DFT results

* Si0.5Ge0.5(100)-(2×1), with one H on each dimer atom versus methylated amorphous SiO2 (a model of SiOCH), with 2.8 Si-CH3 and 1.4 OH per nm², initial uptake of bis(ethylcyclopentadienyl)ruthenium with no inhibitor, precursor at 10 Pa: transition-state theory on r²SCAN+rVV10 (no better than guessing on published processes) (remark: this method missed its lab check on sticking probabilities; first steps on ideal surfaces, not a film's selectivity; one patch of a glass that a learned potential made; the slab may have a lower form; this approach missed its lab check on selectivity; uptake on SiOCH may be too high) log10(rate on H-terminated SiGe / rate on SiOCH) at 250 °C 1.0, log10(rate on H-terminated SiGe / rate on SiOCH) at 350 °C 0.2